Calculated properties

Task: estimate the binary-encounter-Bethe (BEB) theory on G0W0 levels//ωB97X-D3(BJ) result for gaseous TaF5(OH2) (name: aquapentafluorotantalum) (remark: not checked against measurements).
Answer: maximum total electron ionization cross section σ_max 12.0 Å² and electron energy at the ionization cross section maximum 112 eV

Task: estimate the harmonic transition-state theory on rev-vdW-DF2 result for the surface reaction Al(CH₃)₂* + RuCl₄* ⟶ Al(CH₃)₂Cl* + RuCl₃* on the Al/Ru-terminated RuAl(110) slab (remark: this method missed its lab check on barriers).
Answer: 200 °C forward rate constant per site at unit coverages, log10(k/s⁻¹) 6.6, 300 °C forward rate constant per site at unit coverages, log10(k/s⁻¹) 7.7, 400 °C forward rate constant per site at unit coverages, log10(k/s⁻¹) 8.4 and 300 °C reverse rate constant per site at unit coverages, log10(k/s⁻¹) 10.7

Task: estimate the ωB97M-V/SMD//B3LYP-D4 result for the aqueous cleavage of the Si-Si bond of SiH(NH2)2-SiH3 (a cluster model of silicon-rich nitride) by water (in neat water with 3 additional explicit waters, associative route) (remark: this method missed its lab check).
Answer: in vacuo electronic energy contribution to the free energy of activation at 25 °C 45.0 kJ mol⁻¹, continuum solvation contribution to the Gibbs energy of activation at 25 °C -11.4 kJ mol⁻¹, ZPE contribution to ΔG‡ at 25 °C -3.2 kJ mol⁻¹, ΔH_therm contribution to ΔG‡(25 °C) -1.7 kJ mol⁻¹ and entropic component of the activation free energy (−TΔS, 25 °C) 45.9 kJ mol⁻¹

Q: What does r²SCAN on HSE06 geometries give for a Sr dopant on a Hf site complexed with a N dopant on an O site in ferroelectric orthorhombic HfO₂ (charge 0, spin 1/2, on the O site with 3 Hf at a mean 2.10 Å, about C1 symmetry, nucleus: Sr with 7 O at 2.34 to 2.92 Å and 1 N at 2.71 Å, part of the defect, 2.71 Å from the atom with the most spin) (remark: the electron may be partly the host's own)?
A: The ⁸⁷Sr quadrupole coupling e²Qq/h is 85.4 MHz and the N↑ − N↓ in the atom's Voronoi cell is 0.002 electrons.

Task: estimate the r²SCAN+rVV10 on rescaled rev-vdW-DF2 geometries result for interstitial N in the subsurface of Ni/Si-terminated NiSi(010) (axis order b < a < c, 1.7 nm⁻² of N, most stable site (depth ≤ 2.15 Å)) (remark: the same calculation in rev-vdW-DF2 missed its lab check on pure metals; a host atom moved far off its site; metastable, as a structure with a displaced host atom lies lower).
Answer: nitrogen absorption energy (gas reference: NH₃ minus 3/2 H₂, negative for exothermic uptake) 2.05 eV and energy relative to the adsorbed state N* 2.29 eV

Task: estimate the CCSD(T)//ωB97X-D3(BJ) result for the gas-phase dissociative electron attachment e⁻ + Ti(NH2)3(NMe2) → Ti(NH2)2(NMe2)⁻ + NH2 (remark: not checked against measurements; a ground state's spin is unsure).
Answer: 0 K thermochemical threshold energy 3.91 eV

Q: What does r²SCAN+rVV10 give for Zn 4-atom cluster supported on TiN(111) with a complete NH layer occupying the next layer of N sites (most stable three-dimensional or standing geometry) (remark: an idealized termination)?
A: The minimum Zn–Zn distance within the cluster is 2.53 Å, the shortest bond length to surface N is 2.17 Å, the sum of the Bader charges of the cluster atoms is 0.25 e, the net Hirshfeld spin moment of the cluster is 0.0 Bohr magnetons and the metal–support adhesion energy of the whole cluster, with the free cluster held in its adsorbed shape (positive if bound) is 0.95 eV.

Q: What does rev-vdW-DF2//r²SCAN+rVV10 give for the reaction WF6 → WF5* + F* (dissociative adsorption) on bare Al(111) (1.10 nm² cell) (remark: not checked against measurements)?
A: The adsorption energy of the reactant before it reacts (negative values mean binding) is -1.23 eV and the E(product) − E(separated reactants) is -1.48 eV.

Task: estimate the r²SCAN+rVV10 result for the ligand transfer F* + SiCl(CH3)3 → Cl* + SiF(CH3)3, which hands Cl to a top Al atom (originally bonded to 2 O and 2 F) on amorphous Al₂O₃ with 7.2 F/nm² (surface area of 1.11 nm² per cell) (remark: one patch of a glass that a learned potential made; the surface is metastable, as it has a lower form).
Answer: Bader charge of the reacting Al at the TS 2.59 e, Bader charge of the reacting F at the TS -0.91 e, Bader charge of the reacting Si at the TS 2.93 e and Bader charge of the reacting Cl at the TS -0.78 e

Task: estimate the TASK on r²SCAN geometries result for InP (F-43m) with Al on 3.12% of the In sites (6.1×10²⁰ cm⁻³) (periodic array of neutral dopants, at the undoped r2SCAN+rVV10 lattice, no spin-orbit coupling) (remark: not checked against measurements).
Answer: VBM shift upon doping, with host-core alignment -0.024 eV, retained spectral weight at the valence band maximum (VBM) 98 %, Al contribution to the valence band maximum 0.3 %, energy shift of the bottom of the conduction band on doping, with the cores of the host atoms lined up 0.015 eV, Bloch spectral weight of the CB edge 100 % and Al-projected weight of the conduction-band edge 0.7 %

Task: estimate the TASK result for C_i near the SiO₂/4H-SiC(0001) and (000-1) interfaces (structure model 3) (interface 2 between 4H-SiC (C face, (0001̄)) and amorphous SiO₂, 5.0 Å into the SiO₂, bonded to 1 O + 1 Si at charge +2, to 1 O + 2 Si at charge -2) (remark: one site in one model; includes a wider rearrangement of the stack; the defect moves or rebonds away from this site; the same calculation in HSE06 missed its lab check).
Answer: effective correlation energy U for defect charge q = -1 0.79 eV

Q: What does r²SCAN+rVV10 give for the band of the up-and-down vibration of H bonded to three Rh (4 modes per cell) at the reacting site after the step SiH3* → SiH2* + H* (earlier: SiH4 dissociates at its bond to H) on clean Rh(111) (in-plane cell area of 1.0 nm²) (remark: not checked against measurements; two H had left the Si atom beforehand, which the equation doesn't show; the product may have lower forms)?
A: The absolute IR intensity A per cell (E-field perpendicular to the surface) is 0.7 km/mol.

Q: What does HSE06 give for Mg on Si's site next to Mg on Si's site in 4H-SiC (P63mc) (4H polytype, charge -1, spin 3/2, on the hexagonal site of Si and the quasi-cubic site of Si, about C1 symmetry, nucleus: Mg with 4 C at 2.05 to 2.15 Å, part of the defect, 2.09 Å from the atom with the most spin) (remark: the isotropic part lacks core polarization)?
A: The ²⁵Mg Fermi contact term a_iso is 3.33 MHz and the anisotropic ²⁵Mg hyperfine coupling constant b (A∥ = a + 2b) is -0.97 MHz.

Q: What does HSE06 give for the Al vacancy complexed with a F dopant on an O site in rhombohedral LaAlO₃ (lowest-energy configuration for each charge state) (remark: rough, as the host's stress is far from linear; not checked against measurements)?
A: The relaxation volume for q = -2, EF at the VBM is 7.4 Å³, the defect relaxation volume in charge state -2 at EF = E_CBM is 10.3 Å³, the sensitivity of the defect formation energy to biaxial tensile strain in the (001) plane, charge state -2, electron chemical potential at the VBM is -147 meV/%, the lowest slope of formation energy vs. tensile strain among defect orientations, uniaxial stress along [100], charge -2, Fermi level at the valence band maximum is -50 meV/% and the maximum strain derivative of the defect formation energy over orientations, uniaxial tension along [100], charge state -2, Fermi level at the VBM is -17 meV/%.

Task: estimate the transition-state theory on RPBE result for a single Bi adatom at a close-packed step of fcc Co(100) (remark: the same calculation in r2SCAN+rVV10 missed its lab check on barriers).
Answer: per-path rate constant for adatom hopping on the terrace at 25 °C 25000 s⁻¹, per-path rate constant for adatom hopping on the terrace at 100 °C 890000 s⁻¹, per-path rate constant for adatom hopping on the terrace at 250 °C 5.3e+07 s⁻¹ and per-path rate constant for adatom hopping on the terrace at 400 °C 5.2e+08 s⁻¹

Q: What does optB88-vdW//rev-vdW-DF2 give for the reaction cyclo[CH(SiCl2)CHCHCHCH]* → cyclo[CH(SiCl)CHCHCHCH]* + Cl* on Si/Ti-terminated Ti5Si3(0001) (remark: not checked against measurements; the program warned about an electronic state)?
A: The reaction energy at infinite separation of the adsorbed species is -1.06 eV.

Task: estimate the HSE06-D3(BJ) on r²SCAN+rVV10 geometries result for one N atom on free-standing monolayer h-BN with a four-atom hole (one N and its three neighbours) whose 6 rim atoms are replaced by O (at the transition state for permeation) (remark: changing places with one of the sheet's atoms may be far easier).
Answer: total magnetization 3 Bohr magnetons and calculated zone-center energy gap in a periodic sheet of 68 atoms 5.76 eV

Q: What does LAK on r²SCAN geometries give for an O atom (bonded to 1 In and 2 Ga; 2.44 Å from the defect) at an O vacancy with one H 3.0 Å away (charge -1; as H on metal; the missing O was bonded to 3 Ga; the metals nearest to the vacant site are Ga at 1.4 Å, Ga at 1.7 Å, Ga at 2.2 Å, Ga at 3.5 Å and Ga at 3.5 Å) in a-InGaO (In:Ga = 1:5) (remark: such values missed their lab check; a learned potential made the glass; metals trap two of the electrons, and in HSE06 such forms are almost never as stable as charge +1; includes a lasting rearrangement of the glass)?
A: The ¹⁷O quadrupole coupling constant (C_Q) is 4.34 MHz.

Q: What does r²SCAN + T-matrix and Boltzmann transport give for interstitial Fe in wurtzite ZnO (P63mc) (charge +3, 5 unpaired electrons, no free-carrier scattering, 1e20 defects/cm³) (remark: this method missed its lab check on dopants that give free carriers; the defect's scattering is probably a little low; leaves out scattering by the defect's spin or reorientation; the longest shear waves are probably too slow)?
A: The mean inverse phonon lifetime at 0.5 THz from defect-induced force-constant changes alone is 0.30 ns⁻¹ and the mean inverse phonon lifetime at 1 THz from defect-induced force-constant changes alone is 3.9 ns⁻¹.

Q: What does HSE06 give for Si on Ge's site next to a vacancy of O in rutile GeO2 (P42/mnm) (charge +1, spin 1/2, about C2v symmetry, nucleus: Si with 5 O at 1.67 to 1.76 Å, part of the defect, 3.76 Å from the atom with the most spin) (remark: this charge is never the stable one; the isotropic part lacks core polarization)?
A: The eigenvalue of A(²⁹Si) closest to zero is -2.33 MHz, the intermediate-magnitude principal value of the ²⁹Si hyperfine tensor is -2.45 MHz and the ²⁹Si A-tensor eigenvalue of greatest magnitude is -5.48 MHz.

Q: What does DD-r²SCAN + one-dimensional multiphonon theory with HSE06 coupling give for interstitial H in BN (F-43m) (net spin 1 μB at charge 0 and 0 μB at charge -1, in a metastable form at charge 0) (remark: from an extrapolated curve; other routes probably dominate; such values missed their lab check badly, and real capture can be far faster)?
A: The σp (direct multiphonon, 300 K, q = -1) is 1.1e-19 cm².

Q: What does r²SCAN-D4/SMD//B3LYP-D4 give for Si-H bond breaking by aqueous OH⁻ etchant on silicon (Si(SiH₃)₃-H cluster model) (1 M etchant, 2 more waters treated explicitly, associative channel) (remark: this method missed its lab check; in ωB97M-V/SMD it lies below a neighboring minimum, so is no barrier from that side)?
A: The free energy of the third activated complex (H transfer) relative to the sum of the individual reactant free energies at 25 °C is 35.2 kJ mol⁻¹.

Task: estimate the DD-RSH-CAM result for a Ca dopant on a Mg site in ordered Mg₀.₅Zn₀.₅O (Pmc2₁, No. 26) (ordered phase of the alloy) (remark: a further charge may be stable).
Answer: q_max (stable charge states) 1 e and minimum stable charge state 0.00 e

Q: What does G0W0@ωB97X-D3(BJ)//ωB97X-D3(BJ) give for gaseous InMe(O2CH) (name: (formato)(methyl)indium) (remark: not checked against measurements)?
A: The binding energy of the occupied level numbered 7 from the HOMO, degenerate sets counted once is 14.3 eV, the binding energy of the occupied level numbered 8 from the HOMO, degenerate sets counted once is 15.2 eV, the binding energy of the occupied level numbered 9 from the HOMO, degenerate sets counted once is 15.8 eV, the binding energy of the occupied level numbered 10 from the HOMO, degenerate sets counted once is 16.8 eV, the binding energy of the occupied level numbered 11 from the HOMO, degenerate sets counted once is 20.1 eV and the binding energy of the occupied level numbered 12 from the HOMO, degenerate sets counted once is 22.0 eV.

Task: estimate the HSE06 ΔSCF result for an O atom (bonded to 2 Hf at 1.94 to 1.98 Å with an angle of 165°; 3.3 Å from the defect's centre; 2.3 Å into the amorphous HfO2 from the interface) at a Ge dangling bond (backed by two Ge and one O) with added F (charge 0; 0.2 Å into the amorphous HfO2 from the interface) in a stack of HfO₂ layer on the (001) surface of germanium (remark: atoms' shifts narrowly missed their lab check; one small model of the interface).
Answer: O 1s chemical shift relative to the same atom in the absence of the defect -0.21 eV

Task: estimate the DD-PBE0 on HSE06 geometries result for a Zn dopant on an In site complexed with a N dopant on an O site in bixbyite In₂O₃ (Ia3̄, No. 206) (charge +1, spin 1/2, on the In site with 6 O at a mean 2.19 Å, about C1 symmetry, nucleus: In with 5 O at 2.12 to 2.24 Å and 1 N at 2.29 Å, 2.29 Å from the atom with the most spin) (remark: the sign means little, as η is near 1).
Answer: quadrupolar coupling constant CQ of ¹¹⁵In -111 MHz

Task: estimate the DD-PBE0 on HSE06 geometries result for Sc on Si's site in Si2N2O (Cmc21) (charge 0, spin 1/2, about C1 symmetry).
Answer: net spin magnetization summed over all N sites 0.94 electrons, net spin magnetization summed over all O sites 0.06 electrons, net spin magnetization summed over all Sc sites -0.01 electrons and net spin magnetization summed over all Si sites 0.00 electrons

Q: What does PBEsol give for h-BN-like Zn₀.₆₇Mg₀.₃₃O with 4.17% Hf and 4.17% compensating vacancies on the cation sublattice, constrained to be planar (0 GPa, Zn₂₈Mg₁₆Hf₂O₄₈ quasirandom supercell, single configuration) (remark: not checked against measurements)?
A: The energy above the wurtzite phase is 22.0 meV per formula unit.

Task: estimate the r2SCAN result for an O atom (bonded to 1 In and 2 Ga; to 2 In and 1 Ga without the defect; 3.91 Å from the defect) at interstitial H (charge -1; as a hydroxyl; nearest metals Ga at 2.3 Å, In at 2.5 Å, In at 2.5 Å, In at 2.8 Å and Ga at 3.1 Å) in amorphous In-Ga oxide (In:Ga = 1:2) (remark: such values missed their lab check; a learned potential made the glass; metals trap two of the electrons, and in HSE06 such forms are almost never as stable as charge +1; includes a lasting rearrangement of the glass).
Answer: ¹⁷O quadrupole coupling constant (C_Q) 3.96 MHz and quadrupolar asymmetry parameter ηQ 0.81

Q: What does PBEsol (partly with r²SCAN force constants) + T-matrix and Boltzmann transport give for a Se dopant on an O site in ZnInGaO₄ (R3m, No. 160) (ordered cell, site: O, coordination: 1 Ga + 3 Zn, charge: 0, defect conc.: 1E+20 cm-3) (remark: the same calculation in r2SCAN missed its lab check; the real, disordered material conducts heat much less well)?
A: The average phonon-defect relaxation rate 1/τ at 1.5 THz, mass mismatch only is 0.59 ns⁻¹.

Q: What does TASK on r²SCAN geometries give for Be-substituted GaP (F-43m, 3.12% Be occupancy on the Ga site, 7.7×10²⁰ cm⁻³) (neutral dopants in a periodic supercell, undoped r2SCAN lattice parameters, without SOC) (remark: not checked against measurements)?
A: The VBM shift upon doping, with host-core alignment is 0.066 eV, the retained spectral weight at the valence band maximum (VBM) is 99 %, the Be contribution to the valence band maximum is 0.5 %, the energy shift of the bottom of the conduction band on doping, with the cores of the host atoms lined up is 0.060 eV, the Bloch spectral weight of the CB edge is 98 % and the Be-projected weight of the conduction-band edge is 0.4 %.

Task: estimate the ωB97X-D3(BJ) result for Al(CH₃O)₂Cl + CH₃OH → Al(CH₃O)₃ + HCl (gas-phase protonolysis).
Answer: reacting Al-Cl bond length in reactant 1 2.09 Å, Mayer bond order of the reacting Al-Cl bond in the first reactant 1.17, Hirshfeld charge of Al in the first reactant 0.67 e, length of the reacting H–O bond in the second reactant 0.96 Å and Mayer bond index for the H-O bond that reacts in the second reactant 0.98